First-principles data

Within EAM (force field), orthorhombic Al₂CuNi (Imm2, orthorhombic) (remark: doubtful: it relaxed to a cell whose proportions differ from the given one's by over 8%) is found to have a G_VRH of 22.45 GPa, a Young's modulus (Voigt–Reuss–Hill average) of 61.06 GPa, a Poisson's ratio (Hill) of 0.360, a speed of sound (longitudinal, polycrystalline) of 4.440 km s⁻¹, a v_t (polycrystal) of 2.077 km s⁻¹ and a Debye temperature Θ_D from the average sound velocity of 288.5 K.